Simulation summary

W3GaC2 in #194 was studied in PBEsol, where its V/N equals 12.2 Å³ per atom.